According to r²SCAN with a full core hole, an O atom (neighbours Zn at 2.03 Å (which has 5 O), In at 2.04 Å (4 O), In at 2.13 Å (5 O); 2.52 Å from the defect) at an O vacancy (charge +2; the missing O was bonded to 3 In; nearest metals In at 2.2 Å, In at 2.3 Å, In at 2.6 Å, Ga at 3.3 Å and Zn at 3.7 Å) in amorphous InGaZnO4 of low density (4.75 g/cm³) (remark: such values missed their lab check; a learned potential made the glass; includes a lasting rearrangement of the glass) has a shift in the O K-edge absorption threshold with respect to the same atom without the defect of -1.05 eV and a centre-of-gravity shift of the O K-edge absorption spectrum with respect to the same atom in the defect-free cell of -0.15 eV.